[r2SCAN] Li₂Zn₆Al₁₅TaO₃₂ in R3̄m, rhombohedral: density = 4.64 g/cm³, energy above competing phases = 71 meV/atom, cohesive energy = 5.82 eV/atom
[r2SCAN] Si₅P₃H in R3m, rhombohedral: density = 2.09 g/cm³, energy above competing phases = 41 meV/atom, cohesive energy = 4.06 eV/atom
[r2SCAN+rVV10] Ag2O3 in Fdd2: density = 7.16 g/cm³, cohesive energy = 3.07 eV/atom; vs experimental value: density 7.084 g/cm³
[HSE06] LaCu16Be7AlGe7Se32 in P-42m: density = 5.27 g/cm³, energy above competing phases = 47 meV/atom
[r2SCAN] Na₃PtO₄ in P2/c, monoclinic: density = 5.86 g/cm³, energy above competing phases = 8 meV/atom, cohesive energy = 3.83 eV/atom
[r2SCAN] TiO₂ in Pbcn, orthorhombic: density = 4.30 g/cm³, energy above competing phases = 53 meV/atom, cohesive energy = 6.73 eV/atom; vs experimental value: TiO2 (phase not stated): density 4.26 g/cm³ (theoretical density), cohesive energy 1913 kJ/mol (atomisation enthalpy at 298 K)
[r2SCAN+rVV10] SrPtSb in P-6m2: density = 8.44 g/cm³, energy above competing phases = 6 meV/atom, cohesive energy = 4.68 eV/atom, states at Fermi level = 0.45 per eV per atom
[PBEsol] CeZr5C4N2 in P21/m: density = 7.15 g/cm³, energy above competing phases = 24 meV/atom, states at Fermi level = 0.33 per eV per atom